DFT results

| Formula | Symmetry | Theory | Result |
|---|---|---|---|
| K2BeF4 | Pnma | DFT-r2SCAN | DOS effective mass md* of the conduction band 0.57 m0; effective density of states at the conduction band edge at 300 K 1.1e+19 per cm³; spacing of the two lowest CBs 1.44 eV; effective mass of holes 15 m0; hole density-of-states effective mass 11 m0; Nv at 300 K 8.8e+20 per cm³ |
| monoclinic LiBaGaN2 | #12 | DFT-r2SCAN | DOS effective mass md* of the conduction band 0.29 m0; effective density of states at the conduction band edge at 300 K 3.9e+18 per cm³; spacing of the two lowest CBs 0.99 eV; effective mass of holes 1.0 m0; hole density-of-states effective mass 2.8 m0; Nv at 300 K 1.2e+20 per cm³ |
| tetragonal Sr2MgO2Cl2 | #139 | DFT-r2SCAN | DOS effective mass md* of the conduction band 0.53 m0; effective density of states at the conduction band edge at 300 K 9.8e+18 per cm³; spacing of the two lowest CBs 0.57 eV; effective mass of holes 1.8 m0; hole density-of-states effective mass 3.5 m0; Nv at 300 K 1.6e+20 per cm³ |
| triclinic CsNpSn2Br8 | #2 | r2SCAN+rVV10 | DOS effective mass md* of the conduction band 13 m0; effective density of states at the conduction band edge at 300 K 1.2e+21 per cm³; ΔE to next CB (same spin) 0.04 eV; spin splitting between the conduction band edges 0.21 eV; effective mass of holes 5.3 m0; hole density-of-states effective mass 6.5 m0 |
| hexagonal Sr3SbN | #194 | r2SCAN+rVV10 | DOS effective mass md* of the conduction band 0.98 m0; effective density of states at the conduction band edge at 300 K 2.4e+19 per cm³; spacing of the two lowest CBs 0.22 eV; effective mass of holes 0.29 m0; hole density-of-states effective mass 0.33 m0; Nv at 300 K 4.8e+18 per cm³ |
| rhombohedral Li3SmS3 | #148 | DFT-r2SCAN | DOS effective mass md* of the conduction band 3.7 m0; effective density of states at the conduction band edge at 300 K 1.8e+20 per cm³; spacing of the two lowest CBs 0.21 eV; effective mass of holes 1.1 m0; hole density-of-states effective mass 1.3 m0; Nv at 300 K 3.9e+19 per cm³ |
| cubic Cs2AgLuCl6 | #225 | r2SCAN+rVV10 | DOS effective mass md* of the conduction band 0.37 m0; effective density of states at the conduction band edge at 300 K 5.5e+18 per cm³; spacing of the two lowest CBs 0.60 eV; effective mass of holes 1.2 m0; hole density-of-states effective mass 8.9 m0; Nv at 300 K 6.7e+20 per cm³ |
| orthorhombic Cs2MnAlS4 | #70 | r2SCAN+rVV10 | DOS effective mass md* of the conduction band 5.9 m0; effective density of states at the conduction band edge at 300 K 3.6e+20 per cm³; ΔE to next CB (same spin) 0.00 eV; effective mass of holes 8.1 m0; hole density-of-states effective mass 8.7 m0; Nv at 300 K 6.5e+20 per cm³ |